First-principles data

Q: What does revPBE give for the Al5InAs6(010) surface in Cm, monoclinic (6.1 Å thick) (remark: doubtful: it includes the strain energy of another functional's geometry)?
A: The surface energy is 0.67 J/m2.

Q: What does PET-OMAD-S (machine-learned potential) give for the Li2Au5(100) surface in C2/m, monoclinic (4.7 Å thick)?
A: The surface energy is 0.88 J/m2.

Q: What does GGA-PBEsol give for the point defect Va_As⁰ (site 3 of 5) in In5GaPAs5 in P3m1, trigonal (cell size N_atoms = 36) (remark: doubtful: the moment doesn't fit the electron count, so bands are partly filled on this k-mesh)?
A: The theoretical occupied-unoccupied gap is 0.000 eV.

Task: estimate the r²SCAN result for the LaSO(110) surface in Cmce, orthorhombic (8.0 Å thick).
Answer: CBM depth below vacuum 1.64 eV